1. CaPt4Au8 (space group I4/mmm): DFT (r2SCAN) plasma frequency 4.78 eV, vF,rms 5.96 ×10⁵ m/s, figure of merit ρ0λ 14.0 ×10⁻¹⁶ Ω m², lowest Drude plasma frequency 4.65 eV, largest principal plasma frequency 4.85 eV, resistivity × MFP along the best axis 13.5 ×10⁻¹⁶ Ω m²
2. Cs3Ac3ThSe8 (space group #166): r2SCAN+rVV10 calculated smallest valence-to-conduction band separation at the same k-point 2.74 eV, calculated band gap with SOC 2.59 eV